rock-salt YBi (space group Fm-3m), r2SCAN structure | r²SCAN + SOC (remark: without dispersion, so weakly bound layers or chains may lie too far apart) | average carrier speed at the Fermi level: 7.28 ×10⁵ m/s
isolated neutral Cr–Lu atom pair, lowest state found, E(AB) − E(A) − E(B) | scalar-relativistic r²SCAN (remark: not checked against measurements) | interaction potential at an internuclear distance of 1.3 Å: 26.96 eV | interaction potential at an internuclear distance of 1.4 Å: 16.26 eV | interaction potential at an internuclear distance of 1.5 Å: 9.795 eV | interaction potential at an internuclear distance of 1.6 Å: 5.584 eV | interaction potential at an internuclear distance of 1.8 Å: 1.680 eV | interaction potential at an internuclear distance of 2 Å: 0.392 eV